First-principles data

Compound	Theory	Smallest bond length between Al of the adsorbate and Ru of the surface [Å]	Shortest Al_ads–Al_surf distance [Å]	Smallest bond length between H of the adsorbate and Ru of the surface [Å]	Aluminum–nitrogen bond length in the adsorbate [Å]	Carbon–nitrogen bond length in the adsorbate [Å]	Aluminum–hydrogen bond length in the adsorbate [Å]
AlH(N(CH3)2) adsorbed on Al/Ru-terminated RuAl(110)	rev-vdW-DF2	2.43	2.86	1.68	1.78	1.45	1.97